Relaxed structures from a DFT study of Pt on Ge's site in Ge4SeS3 (P-1)

They can include metastable forms and reference structures, such as a clean host or a free molecule. Learned potentials proposed many of the starting structures, and made any amorphous part.

A periodic cell (Ge31PtS24Se8, charge -4), relaxed in r2SCAN+rVV10:
64
Lattice="2.3529 -11.3034 -0.0003 -11.5463 -0.0593 -0.0006 -3.515 2.8268 -10.6645" pbc="T T T"
Pt -12.959 -7.091 -10.581
Ge -8.031 -1.772 -9.463
Ge -6.814 -7.507 -9.405
Ge -4.434 -4.694 -9.4
Ge -10.308 -4.612 -9.413
Ge -13.706 -1.837 -9.393
Ge -11.477 1.027 -9.395
Ge -5.667 1.025 -9.423
S -3.472 -7.923 -9.19
S -12.654 -4.909 -9.19
S -9.187 -7.87 -9.069
S -6.848 -5.062 -9.092
S -4.544 -2.262 -9.092
S -10.385 -2.171 -9.077
S -8.094 0.618 -9.09
S -13.829 0.593 -9.046
S -3.869 -5.121 -7.078
Se -0.579 -7.767 -6.979
S -9.733 -5.036 -7.028
Se -7.478 -2.182 -6.973
S -10.924 0.629 -7.009
S -5.12 0.606 -7.034
Se -6.306 -7.839 -6.906
Ge -3.704 -7.55 -6.885
Ge -1.478 -4.722 -6.866
Se -1.723 -2.13 -6.893
Ge -9.663 -7.458 -6.669
Ge -7.375 -4.711 -6.736
Ge -10.772 -1.761 -6.698
Ge -4.965 -1.781 -6.735
Ge -8.547 0.956 -6.705
Ge -2.75 1.07 -6.653
Ge -1.805 -6.848 -4.294
Ge -9.974 -9.471 -4.028
Ge -4.141 -9.484 -4.012
S -1.701 -9.224 -3.85
Ge -7.725 -6.798 -3.909
Se -10.908 -6.358 -3.904
Ge -5.296 -3.87 -3.934
Ge -11.166 -3.795 -3.947
Ge -3.062 -1.042 -3.901
Ge -8.963 -0.999 -3.831
Se -6.402 -0.725 -3.793
Se -5.185 -6.398 -3.737
S -2.929 -3.479 -3.65
S -8.761 -3.43 -3.706
Se -12.156 -0.635 -3.532
S -7.677 -9.133 -3.436
S 0.883 -8.895 -1.763
S -4.362 -9.223 -1.7
S -2.249 -6.369 -1.748
S -8.195 -6.233 -1.602
S 0.046 -3.709 -1.631
S -5.838 -3.49 -1.604
S -3.568 -0.596 -1.586
S -9.21 -0.701 -1.484
Ge -1.478 -9.39 -1.449
Ge 0.865 -6.461 -1.385
Ge -8.263 -3.835 -1.365
Ge -4.564 -6.909 -1.308
Ge -2.275 -3.991 -1.333
Ge -5.92 -1.037 -1.3
Ge -7.285 -9.639 -0.872
Ge -11.622 -0.793 -0.841

A periodic cell (Ge31PtS24Se8, charge +2), relaxed in HSE06:
64
Lattice="2.3529 -11.3034 -0.0003 -11.5463 -0.0593 -0.0006 -3.515 2.8268 -10.6645" pbc="T T T"
Pt -1.312 -7.193 -10.217
Ge -10.34 -4.624 -9.498
Ge -5.708 1.084 -9.503
Ge -6.738 -7.433 -9.443
Ge -4.494 -4.623 -9.35
Ge -2.201 -1.861 -9.393
Ge -7.979 -1.816 -9.438
Ge -11.337 0.921 -9.383
S -3.456 -7.804 -9.291
S -12.726 -4.995 -9.301
S -9.078 -7.937 -9.168
S -13.761 0.501 -9.198
S -6.864 -5.033 -9.06
S -10.358 -2.251 -9.134
S -4.572 -2.218 -9.064
S -8.033 0.608 -9.137
Se -0.611 -7.733 -7.843
S -9.799 -5.063 -7.19
S -5.156 0.669 -7.197
Se -6.216 -7.854 -6.969
Ge -9.792 -7.459 -6.971
S -3.937 -5.05 -7.033
Se -7.495 -2.181 -6.95
S -10.849 0.545 -7.027
Ge -2.808 1.182 -6.999
Se -1.691 -2.17 -6.927
Ge -3.688 -7.437 -6.827
Ge -1.561 -4.738 -6.83
Ge -10.713 -1.861 -6.762
Ge -8.469 0.926 -6.763
Ge -7.422 -4.725 -6.74
Ge -4.978 -1.728 -6.738
Ge -8.875 -1.135 -3.954
Ge -5.307 -3.86 -3.933
Ge -3.041 -1.076 -3.891
Ge -9.84 -9.565 -3.786
Ge -4.258 -9.487 -3.829
Ge -7.708 -6.822 -3.847
Ge -1.993 -6.688 -3.846
Ge -11.14 -3.826 -3.841
Se -5.203 -6.398 -3.663
Se -6.383 -0.714 -3.681
Se -11.018 -6.377 -3.63
S -8.759 -3.515 -3.601
S -2.942 -3.459 -3.556
S -1.884 -9.078 -3.521
Se -12.127 -0.713 -3.33
S -7.559 -9.193 -3.25
S -5.805 -3.533 -1.592
S -3.561 -0.657 -1.579
S 1.095 -9.102 -1.472
S -8.107 -6.292 -1.542
S -2.368 -6.269 -1.5
S -9.187 -0.774 -1.487
S -4.768 -9.186 -1.413
S -0.043 -3.383 -1.423
Ge -8.179 -3.897 -1.266
Ge -1.373 -9.572 -1.179
Ge -4.748 -6.721 -1.163
Ge -2.446 -3.845 -1.2
Ge -5.889 -1.138 -1.211
Ge -10.466 -6.661 -1.131
Ge -7.055 -9.786 -0.981
Ge -11.46 -1.077 -0.917

A periodic cell (Ge31PtS24Se8, charge +1, net moment 1 μB), relaxed in HSE06:
64
Lattice="2.3529 -11.3034 -0.0003 -11.5463 -0.0593 -0.0006 -3.515 2.8268 -10.6645" pbc="T T T"
Pt -1.357 -7.159 -10.181
Ge -10.361 -4.601 -9.467
Ge -5.71 1.087 -9.471
Ge -6.739 -7.441 -9.439
Ge -4.491 -4.623 -9.351
Ge -13.734 -1.916 -9.394
Ge -7.971 -1.819 -9.414
Ge -11.342 0.925 -9.372
S -3.52 -7.827 -9.253
S -9.09 -7.932 -9.174
S -12.726 -4.908 -9.249
S -13.76 0.511 -9.196
S -6.866 -5.036 -9.066
S -10.35 -2.225 -9.105
S -4.571 -2.216 -9.068
S -8.044 0.602 -9.116
Se -0.637 -7.707 -7.849
S -9.79 -5.057 -7.155
S -5.144 0.666 -7.156
Se -6.251 -7.846 -6.96
Ge -9.811 -7.453 -6.971
S -3.939 -5.042 -7.035
S -10.859 0.576 -7.013
Ge -2.806 1.206 -6.994
Se -7.49 -2.178 -6.926
Se -1.71 -2.129 -6.915
Ge -3.713 -7.438 -6.828
Ge -1.561 -4.699 -6.823
Ge -7.413 -4.723 -6.737
Ge -10.736 -1.826 -6.737
Ge -4.968 -1.732 -6.736
Ge -8.48 0.941 -6.749
Ge -8.869 -1.137 -3.962
Ge -7.715 -6.836 -3.866
Ge -1.984 -6.703 -3.862
Ge -11.135 -3.857 -3.858
Ge -5.313 -3.861 -3.944
Ge -3.042 -1.074 -3.915
Ge -9.839 -9.577 -3.798
Ge -4.245 -9.491 -3.837
Se -11.005 -6.411 -3.659
Se -5.207 -6.401 -3.694
Se -6.368 -0.718 -3.711
S -1.867 -9.093 -3.553
S -8.75 -3.526 -3.627
S -2.944 -3.468 -3.606
Se -12.108 -0.732 -3.411
S -7.56 -9.201 -3.295
S -8.115 -6.292 -1.557
S -5.805 -3.527 -1.598
S -3.542 -0.653 -1.588
S 1.1 -9.116 -1.451
S -2.365 -6.281 -1.524
S -0.042 -3.446 -1.465
S -9.163 -0.783 -1.525
S -4.733 -9.179 -1.438
Ge -8.189 -3.889 -1.287
Ge -1.37 -9.568 -1.206
Ge -10.478 -6.664 -1.167
Ge -4.743 -6.731 -1.191
Ge -2.439 -3.853 -1.245
Ge -5.884 -1.125 -1.237
Ge -7.057 -9.79 -0.985
Ge -11.464 -1.088 -0.95

A periodic cell (Ge31PtS24Se8), relaxed in HSE06:
64
Lattice="2.3529 -11.3034 -0.0003 -11.5463 -0.0593 -0.0006 -3.515 2.8268 -10.6645" pbc="T T T"
Pt -11.233 -6.986 -9.522
Ge -6.745 -7.45 -9.389
Ge -4.501 -4.626 -9.375
Ge -2.265 -1.802 -9.426
Ge -8.08 -1.732 -9.402
Ge -5.799 1.194 -9.437
S -12.611 -5.068 -9.315
Ge -10.22 -4.528 -9.333
Ge -11.443 0.863 -9.298
S -3.709 -7.809 -9.166
S -6.869 -5.053 -9.063
S -4.631 -2.204 -9.095
S -13.837 0.534 -9.146
S -8.164 0.639 -9.072
S -10.431 -2.097 -9.04
S -9.272 -8.047 -8.907
Se -0.551 -7.665 -7.316
S -3.939 -5.044 -7.068
S -5.166 0.695 -7.106
S -9.71 -4.987 -6.964
Se -1.771 -2.187 -6.966
Se -6.447 -7.818 -6.88
Ge -3.871 -7.468 -6.862
Ge -1.547 -4.75 -6.9
Se -7.515 -2.144 -6.934
S -10.97 0.587 -6.935
Ge -2.806 1.083 -6.861
Ge -5.004 -1.7 -6.76
Ge -7.346 -4.672 -6.698
Ge -10.824 -1.807 -6.675
Ge -8.593 0.965 -6.718
Ge -9.71 -7.373 -6.492
Ge -4.212 -9.522 -3.959
Ge -11.091 -3.927 -3.968
Ge -5.312 -3.88 -3.979
Ge -8.828 -1.189 -4.029
Ge -3.089 -1.111 -4.004
Ge -9.957 -9.566 -3.897
Ge -1.968 -6.709 -3.929
Ge -7.699 -6.793 -3.846
Se -6.339 -0.752 -3.761
Se -10.973 -6.447 -3.717
Se -5.175 -6.419 -3.742
S -2.958 -3.498 -3.666
Se -12.135 -0.783 -3.716
S -1.872 -9.105 -3.636
S -8.716 -3.572 -3.635
S -7.608 -9.184 -3.383
S 1.077 -9.197 -1.589
S -2.347 -6.302 -1.578
S -5.794 -3.543 -1.61
S -0.047 -3.508 -1.601
S -9.219 -0.781 -1.634
S -3.506 -0.671 -1.64
S -4.705 -9.195 -1.532
S -8.053 -6.359 -1.522
Ge -1.274 -9.574 -1.275
Ge -8.174 -3.933 -1.275
Ge -2.441 -3.878 -1.298
Ge -5.859 -1.127 -1.273
Ge -6.937 -9.797 -1.21
Ge -10.428 -6.857 -1.17
Ge -4.727 -6.714 -1.234
Ge -11.64 -1.174 -1.219

A periodic cell (Ge31PtS24Se8, charge -1, net moment 1 μB), relaxed in HSE06:
64
Lattice="2.3529 -11.3034 -0.0003 -11.5463 -0.0593 -0.0006 -3.515 2.8268 -10.6645" pbc="T T T"
Pt -1.347 -7.164 -10.267
Ge -6.707 -7.477 -9.413
Ge -10.405 -4.547 -9.425
Ge -13.686 -1.949 -9.38
Ge -7.996 -1.806 -9.403
Ge -11.362 0.941 -9.369
Ge -5.767 1.11 -9.444
Ge -4.447 -4.662 -9.341
S -9.089 -7.926 -9.155
S -3.636 -7.854 -9.185
S -12.741 -4.781 -9.152
S -13.755 0.514 -9.175
S -6.832 -5.061 -9.063
S -4.536 -2.251 -9.068
S -10.362 -2.171 -9.05
S -8.1 0.597 -9.079
Se -0.65 -7.698 -7.887
S -9.775 -5.05 -7.122
S -5.135 0.646 -7.135
Ge -9.849 -7.454 -6.95
S -3.932 -5.057 -7.019
S -10.89 0.614 -6.982
Ge -2.799 1.229 -6.976
Se -6.312 -7.841 -6.91
Se -7.474 -2.186 -6.925
Se -1.724 -2.077 -6.87
Ge -3.746 -7.47 -6.82
Ge -1.547 -4.664 -6.794
Ge -7.402 -4.731 -6.737
Ge -10.764 -1.775 -6.672
Ge -4.95 -1.744 -6.741
Ge -8.517 0.95 -6.712
Ge -4.158 -9.492 -3.859
Ge -7.688 -6.876 -3.867
Ge -1.924 -6.748 -3.914
Ge -11.128 -3.913 -3.874
Ge -5.292 -3.883 -3.921
Ge -8.913 -1.089 -3.869
Ge -3.017 -1.084 -3.909
Ge -9.802 -9.614 -3.847
S -1.754 -9.139 -3.659
Se -10.943 -6.485 -3.747
Se -5.174 -6.421 -3.69
Se -6.374 -0.731 -3.733
S -8.748 -3.5 -3.636
S -2.928 -3.489 -3.613
Se -12.09 -0.775 -3.444
S -7.539 -9.21 -3.294
S -8.119 -6.282 -1.565
S -2.285 -6.345 -1.567
S -5.816 -3.516 -1.59
S -3.547 -0.646 -1.58
S -4.512 -9.208 -1.51
S 1.105 -9.122 -1.497
S 0.01 -3.632 -1.54
S -9.162 -0.773 -1.469
Ge -1.368 -9.546 -1.281
Ge -8.212 -3.875 -1.305
Ge -2.332 -3.927 -1.27
Ge -5.898 -1.099 -1.264
Ge -4.636 -6.844 -1.205
Ge -10.492 -6.669 -1.242
Ge -7.108 -9.766 -0.839
Ge -11.506 -1.03 -0.831

A periodic cell (Ge31PtS24Se8, charge -2), relaxed in HSE06:
64
Lattice="2.3529 -11.3034 -0.0003 -11.5463 -0.0593 -0.0006 -3.515 2.8268 -10.6645" pbc="T T T"
Pt -12.853 -7.212 -10.335
Ge -6.698 -7.499 -9.385
Ge -10.431 -4.507 -9.38
Ge -13.669 -1.974 -9.363
Ge -8.055 -1.778 -9.4
Ge -11.385 0.958 -9.361
Ge -5.82 1.131 -9.428
Ge -4.441 -4.68 -9.332
S -13.76 0.511 -9.165
S -9.101 -7.914 -9.134
S -3.704 -7.845 -9.132
S -6.832 -5.076 -9.063
S -12.777 -4.742 -9.1
S -4.526 -2.265 -9.069
S -10.411 -2.126 -9
S -8.162 0.609 -9.043
Se -0.661 -7.686 -7.916
S -9.781 -5.042 -7.08
S -5.144 0.644 -7.121
S -3.963 -5.053 -7
S -10.936 0.64 -6.952
Ge -2.803 1.242 -6.977
Se -6.366 -7.831 -6.875
Ge -9.881 -7.452 -6.932
Se -7.484 -2.184 -6.935
Ge -3.794 -7.473 -6.794
Ge -1.577 -4.654 -6.762
Se -1.751 -2.059 -6.837
Ge -7.406 -4.726 -6.735
Ge -4.961 -1.742 -6.744
Ge -8.567 0.961 -6.672
Ge -10.8 -1.738 -6.617
Ge -9.799 -9.615 -3.911
Ge -4.057 -9.51 -3.913
Ge -7.675 -6.886 -3.887
Ge -1.876 -6.778 -3.95
Ge -11.119 -3.932 -3.887
Ge -5.28 -3.906 -3.908
Ge -3.006 -1.092 -3.903
Se -10.901 -6.508 -3.795
Ge -8.938 -1.053 -3.814
S -1.646 -9.168 -3.739
Se -5.154 -6.444 -3.696
Se -6.376 -0.752 -3.744
S -8.747 -3.475 -3.635
S -2.92 -3.501 -3.613
Se -12.08 -0.791 -3.49
S -7.531 -9.21 -3.368
S -4.322 -9.257 -1.591
S -2.243 -6.375 -1.598
S -8.116 -6.28 -1.573
S 0.045 -3.73 -1.578
S -5.82 -3.515 -1.586
S -3.544 -0.643 -1.57
S 1.133 -9.12 -1.544
S -9.191 -0.74 -1.428
Ge -1.364 -9.527 -1.33
Ge -10.491 -6.669 -1.278
Ge -2.277 -3.968 -1.281
Ge -8.22 -3.874 -1.31
Ge -5.897 -1.084 -1.273
Ge -4.571 -6.935 -1.229
Ge -7.115 -9.705 -0.792
Ge -11.534 -0.978 -0.799

A periodic cell (Ge31PtS24Se8, charge -4), relaxed in HSE06:
64
Lattice="2.3529 -11.3034 -0.0003 -11.5463 -0.0593 -0.0006 -3.515 2.8268 -10.6645" pbc="T T T"
Pt -12.571 -7.385 -9.643
Ge -6.774 -7.467 -9.464
Ge -13.752 -1.903 -9.452
Ge -4.475 -4.673 -9.386
Ge -8.146 -1.742 -9.442
Ge -11.456 0.967 -9.432
Ge -5.809 1.108 -9.39
Ge -10.408 -4.516 -9.283
S -3.541 -7.853 -9.16
S -9.142 -7.882 -9.072
S -6.87 -5.049 -9.101
S -12.724 -4.895 -9.069
S -4.589 -2.257 -9.096
S -13.843 0.543 -9.088
S -10.452 -2.142 -8.963
S -8.17 0.648 -9.015
S -5.161 0.63 -7.061
Se -6.346 -7.785 -6.956
Se -0.559 -7.784 -7.004
S -3.961 -5.071 -7.049
S -9.764 -5.024 -6.974
Se -7.532 -2.164 -6.985
S -11.039 0.72 -7.02
Se -1.838 -2.102 -6.915
Ge -3.8 -7.494 -6.844
Ge -1.59 -4.644 -6.766
Ge -7.404 -4.687 -6.732
Ge -5.034 -1.756 -6.741
Ge -2.787 1.061 -6.675
Ge -9.69 -7.443 -6.609
Ge -8.682 1.024 -6.601
Ge -10.979 -1.625 -6.405
Ge -9.861 -9.546 -4.192
Ge -1.784 -6.868 -4.195
Ge -4.041 -9.516 -4.004
Ge -7.666 -6.845 -4.046
Ge -3.028 -1.105 -3.991
S -1.617 -9.258 -3.856
Se -10.871 -6.419 -3.892
Ge -11.152 -3.861 -3.886
Ge -5.287 -3.904 -3.939
S -7.568 -9.159 -3.766
Se -5.151 -6.432 -3.769
Se -12.085 -0.76 -3.818
Se -6.401 -0.748 -3.798
S -2.931 -3.515 -3.66
Ge -9.005 -0.97 -3.658
S -8.787 -3.412 -3.647
S 1.144 -9.118 -1.871
S -2.229 -6.409 -1.765
S -4.3 -9.251 -1.718
S -8.111 -6.32 -1.68
S -3.471 -0.649 -1.65
S 0.032 -3.745 -1.602
S -5.838 -3.495 -1.619
Ge -1.205 -9.488 -1.485
Ge -10.484 -6.797 -1.406
Ge -4.536 -6.961 -1.326
Ge -2.268 -4.033 -1.339
Ge -8.238 -3.925 -1.348
Ge -5.849 -1.037 -1.344
S -9.125 -0.772 -1.31
Ge -11.417 -0.819 -0.386
Ge -7.113 -9.808 -0.288

A periodic cell (Ge31PtS24Se8, charge +2), relaxed in DD-RSH-CAM:
64
Lattice="2.3529 -11.3034 -0.0003 -11.5463 -0.0593 -0.0006 -3.515 2.8268 -10.6645" pbc="T T T"
Pt -1.334 -7.175 -10.189
Ge -10.348 -4.62 -9.512
Ge -7.984 -1.812 -9.462
Ge -5.714 1.085 -9.508
Ge -6.731 -7.443 -9.446
Ge -4.482 -4.632 -9.351
Ge -2.188 -1.866 -9.391
Ge -11.34 0.918 -9.395
S -3.482 -7.825 -9.284
S -12.714 -4.95 -9.287
S -9.08 -7.941 -9.176
S -13.762 0.5 -9.206
S -6.851 -5.039 -9.057
S -10.35 -2.255 -9.139
S -4.556 -2.226 -9.06
S -8.032 0.603 -9.142
Se -0.627 -7.731 -7.85
S -9.787 -5.059 -7.207
S -5.157 0.66 -7.203
Se -6.233 -7.848 -6.954
Ge -9.802 -7.457 -6.977
S -3.922 -5.054 -7.033
Se -7.488 -2.185 -6.974
S -10.845 0.546 -7.03
Ge -2.81 1.186 -6.996
Se -1.689 -2.149 -6.916
Ge -3.693 -7.448 -6.825
Ge -1.543 -4.725 -6.822
Ge -10.706 -1.856 -6.754
Ge -7.415 -4.727 -6.734
Ge -4.97 -1.733 -6.73
Ge -8.47 0.929 -6.749
Ge -7.709 -6.829 -3.859
Ge -1.99 -6.695 -3.868
Ge -5.309 -3.858 -3.945
Ge -11.149 -3.835 -3.856
Ge -8.895 -1.123 -3.941
Ge -3.043 -1.075 -3.905
Ge -9.833 -9.569 -3.776
Ge -4.253 -9.481 -3.841
Se -6.392 -0.713 -3.681
Se -11.012 -6.389 -3.639
Se -5.202 -6.392 -3.647
S -8.768 -3.51 -3.603
S -1.878 -9.083 -3.538
S -2.949 -3.458 -3.546
Se -12.134 -0.723 -3.314
S -7.553 -9.187 -3.244
S -8.115 -6.286 -1.551
S -5.82 -3.529 -1.603
S -3.565 -0.652 -1.589
S 1.094 -9.103 -1.455
S -2.359 -6.274 -1.506
S -9.2 -0.766 -1.476
S -4.736 -9.187 -1.418
S -0.044 -3.411 -1.439
Ge -8.193 -3.893 -1.266
Ge -1.373 -9.563 -1.184
Ge -2.426 -3.858 -1.195
Ge -5.893 -1.132 -1.21
Ge -10.472 -6.662 -1.127
Ge -4.727 -6.742 -1.149
Ge -7.051 -9.764 -0.949
Ge -11.483 -1.084 -0.879

A periodic cell (Ge31PtS24Se8, charge +1, net moment 1 μB), relaxed in DD-RSH-CAM:
64
Lattice="2.3529 -11.3034 -0.0003 -11.5463 -0.0593 -0.0006 -3.515 2.8268 -10.6645" pbc="T T T"
Pt -1.362 -7.161 -10.179
Ge -10.368 -4.602 -9.473
Ge -5.713 1.091 -9.476
Ge -6.741 -7.442 -9.448
Ge -4.489 -4.625 -9.354
Ge -13.734 -1.917 -9.398
Ge -7.972 -1.82 -9.425
Ge -11.343 0.924 -9.38
S -9.094 -7.932 -9.176
S -3.536 -7.829 -9.247
S -12.731 -4.895 -9.246
S -13.763 0.514 -9.201
S -6.866 -5.034 -9.068
S -10.351 -2.226 -9.11
S -4.572 -2.216 -9.069
S -8.045 0.602 -9.122
Se -0.639 -7.708 -7.846
S -9.79 -5.056 -7.157
S -5.146 0.665 -7.156
Se -6.259 -7.843 -6.956
Ge -9.812 -7.454 -6.966
S -3.94 -5.04 -7.031
S -10.857 0.575 -7.012
Ge -2.806 1.205 -6.99
Se -7.492 -2.176 -6.927
Se -1.714 -2.116 -6.91
Ge -3.713 -7.439 -6.821
Ge -1.56 -4.693 -6.817
Ge -7.412 -4.726 -6.733
Ge -10.734 -1.827 -6.733
Ge -4.965 -1.733 -6.73
Ge -8.478 0.94 -6.745
Ge -8.872 -1.135 -3.966
Ge -7.717 -6.835 -3.872
Ge -1.987 -6.701 -3.866
Ge -11.137 -3.86 -3.865
Ge -5.315 -3.859 -3.949
Ge -3.044 -1.072 -3.923
Ge -9.835 -9.578 -3.806
Ge -4.243 -9.488 -3.845
Se -11.003 -6.418 -3.662
Se -5.204 -6.403 -3.693
Se -6.365 -0.719 -3.711
S -1.866 -9.091 -3.557
S -8.752 -3.526 -3.628
S -2.946 -3.467 -3.607
Se -12.107 -0.738 -3.411
S -7.554 -9.198 -3.297
S -8.112 -6.292 -1.556
S -5.805 -3.529 -1.595
S -3.54 -0.653 -1.589
S 1.103 -9.119 -1.457
S -2.362 -6.281 -1.52
S -0.039 -3.455 -1.466
S -9.162 -0.782 -1.524
S -4.72 -9.18 -1.44
Ge -8.191 -3.889 -1.282
Ge -1.366 -9.565 -1.201
Ge -10.476 -6.669 -1.158
Ge -4.74 -6.736 -1.182
Ge -2.437 -3.852 -1.24
Ge -5.881 -1.125 -1.229
Ge -7.048 -9.782 -0.977
Ge -11.465 -1.098 -0.939

A periodic cell (Ge31PtS24Se8), relaxed in DD-RSH-CAM:
64
Lattice="2.3529 -11.3034 -0.0003 -11.5463 -0.0593 -0.0006 -3.515 2.8268 -10.6645" pbc="T T T"
Pt -11.236 -6.986 -9.512
Ge -6.745 -7.452 -9.398
Ge -4.502 -4.627 -9.382
Ge -2.266 -1.8 -9.434
Ge -8.08 -1.733 -9.413
Ge -5.796 1.194 -9.444
S -12.617 -5.067 -9.315
Ge -10.227 -4.524 -9.335
Ge -11.441 0.863 -9.303
S -3.707 -7.806 -9.167
S -6.871 -5.053 -9.069
S -4.634 -2.204 -9.098
S -13.838 0.539 -9.149
S -8.163 0.64 -9.078
S -10.433 -2.098 -9.042
S -9.27 -8.048 -8.905
Se -0.558 -7.666 -7.305
S -3.94 -5.044 -7.068
S -5.167 0.694 -7.107
S -9.714 -4.985 -6.962
Se -1.776 -2.182 -6.965
Se -6.447 -7.816 -6.879
Ge -3.869 -7.468 -6.857
Ge -1.547 -4.75 -6.896
Se -7.519 -2.144 -6.935
S -10.968 0.586 -6.933
Ge -2.806 1.08 -6.855
Ge -5.003 -1.702 -6.756
Ge -7.346 -4.675 -6.697
Ge -10.825 -1.809 -6.667
Ge -8.589 0.962 -6.714
Ge -9.712 -7.373 -6.48
Ge -4.213 -9.52 -3.965
Ge -11.092 -3.927 -3.971
Ge -5.314 -3.879 -3.982
Ge -8.829 -1.19 -4.038
Ge -3.092 -1.109 -4.01
Ge -9.96 -9.564 -3.904
Ge -7.699 -6.79 -3.852
Ge -1.972 -6.706 -3.932
Se -6.335 -0.753 -3.763
Se -10.97 -6.452 -3.716
Se -5.169 -6.422 -3.745
S -2.958 -3.497 -3.668
Se -12.133 -0.786 -3.719
S -1.872 -9.103 -3.636
S -8.716 -3.574 -3.636
S -7.608 -9.182 -3.398
S 1.082 -9.202 -1.587
S -2.345 -6.301 -1.573
S -5.792 -3.544 -1.605
S -0.047 -3.509 -1.596
S -9.215 -0.783 -1.637
S -3.503 -0.671 -1.638
S -4.704 -9.195 -1.532
S -8.047 -6.361 -1.52
Ge -1.271 -9.572 -1.269
Ge -8.174 -3.933 -1.269
Ge -2.443 -3.876 -1.293
Ge -5.859 -1.126 -1.264
Ge -6.94 -9.795 -1.217
Ge -10.422 -6.861 -1.157
Ge -4.726 -6.714 -1.226
Ge -11.639 -1.174 -1.212

A periodic cell (Ge31PtS24Se8, charge -1, net moment 1 μB), relaxed in DD-RSH-CAM:
64
Lattice="2.3529 -11.3034 -0.0003 -11.5463 -0.0593 -0.0006 -3.515 2.8268 -10.6645" pbc="T T T"
Pt -1.336 -7.175 -10.278
Ge -6.707 -7.48 -9.418
Ge -10.409 -4.547 -9.427
Ge -13.686 -1.95 -9.385
Ge -7.997 -1.808 -9.41
Ge -11.361 0.939 -9.373
Ge -5.769 1.114 -9.447
Ge -4.444 -4.665 -9.344
S -9.093 -7.927 -9.153
S -3.648 -7.856 -9.179
S -12.744 -4.773 -9.15
S -13.756 0.517 -9.177
S -6.832 -5.06 -9.067
S -4.539 -2.252 -9.069
S -10.364 -2.17 -9.055
S -8.103 0.596 -9.085
Se -0.65 -7.699 -7.879
S -9.775 -5.048 -7.121
S -5.137 0.645 -7.134
S -3.932 -5.058 -7.016
S -10.888 0.615 -6.979
Ge -2.798 1.225 -6.967
Se -6.322 -7.838 -6.905
Ge -9.849 -7.454 -6.937
Se -7.476 -2.185 -6.923
Se -1.729 -2.069 -6.866
Ge -3.748 -7.472 -6.814
Ge -1.545 -4.663 -6.79
Ge -7.401 -4.733 -6.734
Ge -10.764 -1.775 -6.668
Ge -4.947 -1.744 -6.736
Ge -8.515 0.95 -6.71
Ge -9.801 -9.61 -3.858
Ge -4.165 -9.492 -3.865
Ge -7.689 -6.873 -3.873
Ge -1.931 -6.744 -3.917
Ge -11.13 -3.909 -3.877
Ge -5.293 -3.882 -3.924
Ge -8.912 -1.09 -3.881
Ge -3.02 -1.084 -3.916
S -1.763 -9.137 -3.662
Se -10.944 -6.484 -3.747
Se -5.17 -6.423 -3.691
Se -6.37 -0.734 -3.734
S -8.749 -3.502 -3.637
S -2.929 -3.489 -3.615
Se -12.086 -0.778 -3.447
S -7.533 -9.209 -3.3
S -8.115 -6.282 -1.563
S -2.284 -6.341 -1.56
S -5.813 -3.518 -1.586
S -3.545 -0.646 -1.579
S -4.519 -9.211 -1.504
S 1.104 -9.123 -1.509
S 0.009 -3.623 -1.531
S -9.152 -0.777 -1.475
Ge -1.364 -9.543 -1.275
Ge -8.212 -3.874 -1.298
Ge -2.338 -3.922 -1.262
Ge -5.895 -1.1 -1.254
Ge -4.636 -6.841 -1.194
Ge -10.487 -6.675 -1.234
Ge -7.09 -9.764 -0.847
Ge -11.497 -1.047 -0.839

A periodic cell (Ge31PtS24Se8, charge -2), relaxed in DD-RSH-CAM:
64
Lattice="2.3529 -11.3034 -0.0003 -11.5463 -0.0593 -0.0006 -3.515 2.8268 -10.6645" pbc="T T T"
Pt -12.845 -7.219 -10.349
Ge -6.697 -7.501 -9.391
Ge -10.431 -4.507 -9.38
Ge -13.667 -1.978 -9.368
Ge -8.057 -1.779 -9.408
Ge -11.384 0.957 -9.364
Ge -5.821 1.13 -9.431
Ge -4.438 -4.682 -9.336
S -13.761 0.512 -9.168
S -9.105 -7.912 -9.133
S -3.711 -7.848 -9.126
S -6.833 -5.074 -9.068
S -12.778 -4.734 -9.096
S -4.526 -2.266 -9.07
S -10.414 -2.124 -9.003
S -8.165 0.609 -9.049
Se -0.661 -7.685 -7.913
S -9.78 -5.041 -7.075
S -5.145 0.642 -7.119
S -3.963 -5.055 -6.997
Ge -2.803 1.239 -6.971
Se -6.373 -7.827 -6.871
Ge -9.881 -7.451 -6.92
Se -7.486 -2.182 -6.934
S -10.935 0.641 -6.948
Ge -3.793 -7.476 -6.787
Ge -1.576 -4.653 -6.756
Se -1.756 -2.05 -6.832
Ge -7.403 -4.729 -6.732
Ge -4.959 -1.744 -6.739
Ge -8.565 0.96 -6.669
Ge -10.799 -1.739 -6.611
Ge -1.884 -6.773 -3.955
Ge -9.8 -9.612 -3.921
Ge -4.062 -9.51 -3.92
Ge -7.677 -6.883 -3.892
Ge -11.12 -3.927 -3.89
Ge -5.281 -3.906 -3.911
Ge -3.009 -1.09 -3.909
Se -10.901 -6.507 -3.796
Ge -8.938 -1.055 -3.826
S -1.652 -9.166 -3.745
Se -5.15 -6.448 -3.697
Se -6.372 -0.755 -3.746
S -8.748 -3.476 -3.636
S -2.92 -3.501 -3.614
Se -12.076 -0.794 -3.494
S -7.527 -9.209 -3.371
S -4.33 -9.261 -1.587
S 1.131 -9.118 -1.554
S -2.243 -6.373 -1.591
S -8.112 -6.28 -1.57
S 0.044 -3.723 -1.57
S -5.817 -3.516 -1.581
S -3.542 -0.642 -1.568
S -9.184 -0.745 -1.433
Ge -1.363 -9.524 -1.328
Ge -10.487 -6.67 -1.27
Ge -2.284 -3.965 -1.273
Ge -8.22 -3.873 -1.304
Ge -5.895 -1.084 -1.264
Ge -4.572 -6.932 -1.217
Ge -7.101 -9.709 -0.8
Ge -11.528 -0.993 -0.806
